Computed values

Pt(001) on antifluorite-type Li$_2$O(111) by r²SCAN+rVV10 with HSE06 band edges -> electron barrier 4.63 eV
P63/mmc Nb2AlC(0001) on P-3c1 Mg4Ta2O9(0001) by r²SCAN+rVV10 with HSE06 band edges (remark: this method failed a lab check: a barrier's change between two metals on one substrate) -> electron barrier 0.806 eV, hole barrier 5.08 eV
cubic La(111) contact to hexagonal MoS$_2$(0001) by r²SCAN+rVV10 with HSE06 band edges (remark: this method failed a lab check: a barrier's change between two metals on one substrate) -> electron barrier 0.512 eV, hole barrier 0.934 eV
antifluorite Rh$_2$P(111) contact to M-GdNbO$_4$(22-1) by r²SCAN+rVV10 with HSE06 band edges (remark: this method failed a lab check: a barrier's change between two metals on one substrate; 4f levels left out) -> electron barrier 1.36 eV, hole barrier 3.82 eV
Ge(001) contacted by HfSi by r²SCAN with HSE06 band edges -> electron barrier 0.541 eV, hole barrier 0.111 eV
rock-salt NbN(100) contact to tetragonal BaS$_3$(001) by r²SCAN+rVV10 with HSE06 band edges (remark: this method failed a lab check: a barrier's change between two metals on one substrate) -> electron barrier 0.895 eV, hole barrier 1.56 eV
orthorhombic Y$_4$C$_5$(110) contact to cubic Lu$_2$Ti$_2$O$_7$(100) by r²SCAN+rVV10 with HSE06 band edges (remark: this method failed a lab check: a barrier's change between two metals on one substrate) -> electron barrier 0.505 eV, hole barrier 3.77 eV
cubic LaZn(111) contact to orthorhombic GeSe(100) by r²SCAN+rVV10 with HSE06 band edges (remark: this method failed a lab check: a barrier's change between two metals on one substrate) -> electron barrier 0.102 eV, hole barrier 1.23 eV
rock-salt NbN(100) contact to tetragonal SnO$_2$(100) by r²SCAN+rVV10 with HSE06 band edges (remark: this method failed a lab check: a barrier's change between two metals on one substrate) -> electron barrier -0.398 eV, hole barrier 3.25 eV
NaCl-type TbAs(100) contact to trigonal CaMg$_2$Bi$_2$(0001) by r²SCAN+rVV10 with HSE06 band edges (remark: this method failed a lab check: a barrier's change between two metals on one substrate; 4f levels left out) -> electron barrier 1.10 eV
ZrNCl monolayer on a NiTe$_2$ electrode by r²SCAN+rVV10 with HSE06 band edges (remark: this method failed a lab check: a barrier's change between two contacts, against spectra) -> electron barrier 0.258 eV, hole barrier 2.62 eV
face-centered cubic Pt(100) contact to tetragonal K$_2$MgH$_4$(001) by r²SCAN+rVV10 with HSE06 band edges (remark: this method failed a lab check: a barrier's change between two metals on one substrate) -> electron barrier 0.883 eV, hole barrier 3.72 eV
Co(0001) on antifluorite-type Li$_2$O(110) by r²SCAN+rVV10 with HSE06 band edges -> electron barrier 3.39 eV
fcc Cu(111) contact to monoclinic PbTi$_3$O$_7$(001) by r²SCAN+rVV10 with HSE06 band edges (remark: this method failed a lab check: a barrier's change between two metals on one substrate) -> electron barrier 0.843 eV, hole barrier 2.44 eV
rhombohedral Bi(01-15) contact to monoclinic MgGeO$_3$(110) by r²SCAN+rVV10 with HSE06 band edges (remark: this method failed a lab check: a barrier's change between two metals on one substrate) -> electron barrier 0.771 eV, hole barrier 3.81 eV
amorphous Zn0.9Hf0.1O1.1 on GaN by r²SCAN with hybrid band edges (remark: a learned potential made the glass; this method failed a lab check: barrier for electrons) -> electron barrier -0.464 eV
tetragonal SrGa$_4$(112) contact to rhombohedral NaScO$_2$(10-14) by r²SCAN+rVV10 with HSE06 band edges (remark: this method failed a lab check: a barrier's change between two metals on one substrate) -> electron barrier 1.85 eV, hole barrier 3.93 eV
Sb(0001) on TiO$_2$(110) (brookite type) by r²SCAN+rVV10 with HSE06 band edges -> electron barrier 0.562 eV
a-Nb$_2$Ti$_2$O$_9$–4H-SiC interface by r²SCAN with hybrid band edges (remark: a learned potential made the glass; this method failed a lab check: barrier for electrons) -> electron barrier -0.139 eV
arsenene monolayer on a Rh(110) electrode by r²SCAN+rVV10 with HSE06 band edges (remark: the sheet didn't stay whole; this method failed a lab check: a barrier's change between two contacts, against spectra) -> electron barrier 0.978 eV, hole barrier 1.13 eV
P6/mmm AlB2(0001) on I-42m Zr3GeO8(001) by r²SCAN+rVV10 with HSE06 band edges (remark: this method failed a lab check: a barrier's change between two metals on one substrate) -> electron barrier 1.23 eV, hole barrier 4.49 eV
SnSe monolayer on a Sc(10-10) electrode by r²SCAN+rVV10 with HSE06 band edges (remark: the sheet didn't stay whole; this method failed a lab check: a barrier's change between two contacts, against spectra) -> electron barrier 0.700 eV, hole barrier 0.846 eV
NiAl(110) on A-type sesquioxide-type La$_2$O$_3$(0001) by r²SCAN+rVV10 with HSE06 band edges -> electron barrier 1.87 eV
fcc Ni(100) contact to ferroelectric orthorhombic HfO$_2$(100) by r²SCAN+rVV10 with HSE06 band edges (remark: this method failed a lab check: a barrier's change between two metals on one substrate) -> electron barrier 1.73 eV, hole barrier 4.31 eV [expt.: Ni on HfO2: Schottky barrier for electrons = 3.4 eV (ALD film on (100) Si, internal photoemission)]